amorphous Al2O3 with 7.2 OH per nm², WCl5 adsorbed, 1.11 nm² cell | transition-state theory on optB88-vdW//r2SCAN+rVV10 (remark: not checked against measurements; includes a surface proton's move; one patch of a glass that a learned potential made; the adsorbed molecule has a nearly broken bond; the slab has a lower form) | Arrhenius activation energy of molecular desorption (250 °C): 2.02 eV | log10 of the rate constant of molecular desorption in s⁻¹ (150 °C): -5.2 | log10 of the rate constant of molecular desorption in s⁻¹ (250 °C): -0.6 | log10 of the rate constant of molecular desorption in s⁻¹ (350 °C): 2.5 | log10 of the rate constant of molecular desorption in s⁻¹ (450 °C): 4.8
a-SiO2 with an OH site density of 4.1 sites/nm², RuO4 adsorbed, A = 1.45 nm² per cell | transition-state theory on ωB97M-V//r2SCAN+rVV10 (remark: not checked against measurements; one patch of a glass that a learned potential made; the slab has a lower form) | Arrhenius activation energy of molecular desorption (250 °C): 0.51 eV | log10 of the rate constant of molecular desorption in s⁻¹ (150 °C): 9.1 | log10 of the rate constant of molecular desorption in s⁻¹ (250 °C): 10.3 | log10 of the rate constant of molecular desorption in s⁻¹ (350 °C): 11.1 | log10 of the rate constant of molecular desorption in s⁻¹ (450 °C): 11.6
TiN (100), bare, MoCl5 adsorbed on a full inhibitor layer of butylphosphonic acid (bound by BuPO3H2 → PC4H10O3* + ½ H2; 5.6 per nm²), A = 1.78 nm² per cell | transition-state theory on r2SCAN+rVV10 (remark: not checked against measurements; the adsorbed precursor is ionized, so this holds only at about one per cell; with estimated vibrations) | Arrhenius activation energy of molecular desorption (400 °C): 1.18 eV | log10 of the prefactor of molecular desorption in s⁻¹ (400 °C): 16.8 | log10 of the rate constant of molecular desorption in s⁻¹ (250 °C): 5.4 | log10 of the rate constant of molecular desorption in s⁻¹ (400 °C): 8.0 | log10 of the rate constant of molecular desorption in s⁻¹ (550 °C): 9.6
pristine Mo(110), bis(tert-butylimido)bis(dimethylamido)molybdenum adsorbed on a full inhibitor layer of acetylacetone (enol) (bound by Hacac → C5H7O2* + ½ H2; 3.3 per nm²), less one molecule per cell,, A = 1.54 nm² per cell | transition-state theory on r2SCAN+rVV10 (remark: not checked against measurements; with estimated vibrations) | Arrhenius activation energy of molecular desorption (250 °C): 0.85 eV | log10 of the prefactor of molecular desorption in s⁻¹ (250 °C): 19.7 | log10 of the rate constant of molecular desorption in s⁻¹ (150 °C): 9.6 | log10 of the rate constant of molecular desorption in s⁻¹ (250 °C): 11.5 | log10 of the rate constant of molecular desorption in s⁻¹ (350 °C): 12.8
pristine Co(0001), tetrakis(dimethylamido)hafnium adsorbed on a full inhibitor layer of bis(dimethylamino)dimethylsilane (bound by SiMe2(NMe2)2 → SiC6H17N2* + ½ H2; 0.7 per nm²), A = 1.47 nm² per cell | transition-state theory on optB88-vdW//r2SCAN+rVV10 (remark: not checked against measurements; the inhibitors move aside, over an unknown barrier; with estimated vibrations) | Arrhenius activation energy of molecular desorption (250 °C): 1.80 eV | log10 of the rate constant of molecular desorption in s⁻¹ (150 °C): 0.8 | log10 of the rate constant of molecular desorption in s⁻¹ (250 °C): 4.9 | log10 of the rate constant of molecular desorption in s⁻¹ (350 °C): 7.7
β-Si3N4(0001) with 6.0 OH and 6.0 NH per nm², carrying the product of O-H* + Ru(EtCp)2 → O-Ru(EtCp)* + EtCpH, H2 adsorbed, A = 1.50 nm² per cell | transition-state theory on rev-vdW-DF2//r2SCAN+rVV10 (remark: not checked against measurements; includes a rearrangement of the surface; the slab has a lower form) | Arrhenius activation energy of molecular desorption (250 °C): 0.32 eV | log10 of the rate constant of molecular desorption in s⁻¹ (150 °C): 11.4 | log10 of the rate constant of molecular desorption in s⁻¹ (250 °C): 12.1 | log10 of the rate constant of molecular desorption in s⁻¹ (350 °C): 12.6 | log10 of the rate constant of molecular desorption in s⁻¹ (450 °C): 12.9
amorphous WO3 with 4.1 OH/nm² (model of the native oxide on W), pyridine adsorbed, A = 1.46 nm² per cell | transition-state theory on r2SCAN+rVV10 (remark: not checked against measurements; one patch of a glass that a learned potential made) | Arrhenius activation energy of molecular desorption (250 °C): 1.08 eV | log10 of the prefactor of molecular desorption in s⁻¹ (250 °C): 17.3 | log10 of the rate constant of molecular desorption in s⁻¹ (150 °C): 4.4 | log10 of the rate constant of molecular desorption in s⁻¹ (250 °C): 6.9 | log10 of the rate constant of molecular desorption in s⁻¹ (350 °C): 8.6 | log10 of the rate constant of molecular desorption in s⁻¹ (450 °C): 9.7
hydroxylated m-ZrO2(-111), bridging OH coverage 4.5 nm⁻², bis(ethylcyclopentadienyl)ruthenium adsorbed on a full inhibitor layer of bis(dimethylamino)dimethylsilane (bound by SiMe2(NMe2)2 + H* → SiC4H12N* + C2H7N; 2.3 per nm²), less one molecule per cell,, A = 1.33 nm² per cell | transition-state theory on r2SCAN+rVV10 (remark: not checked against measurements; with estimated vibrations) | Arrhenius activation energy of molecular desorption (250 °C): 1.07 eV | log10 of the prefactor of molecular desorption in s⁻¹ (250 °C): 18.2 | log10 of the rate constant of molecular desorption in s⁻¹ (150 °C): 5.5 | log10 of the rate constant of molecular desorption in s⁻¹ (250 °C): 8.0 | log10 of the rate constant of molecular desorption in s⁻¹ (350 °C): 9.6